r2SCAN+D3(BJ)-ATM gives tetragonal BaPt₄In₆ [No. 121] a density of states within about 0.4 eV of the Fermi level of 0.336 states/eV per atom.
r2SCAN predicts that Na substituting for Sr in infinite-layer SrCuO2 [P4/mmm] (1 in 8) has a density of states within about 0.4 eV of the Fermi level of 0.218 states/eV per atom.
SCAN+rVV10 gives MgYAu2 [P63/mmc] a density of states within about 0.4 eV of the Fermi level of 0.492 states/eV per atom.
r2SCAN+rVV10 predicts that rhombohedral Ti₃CoS₆ [No. 148] has a density of states within about 0.4 eV of the Fermi level of 0.507 states/eV per atom.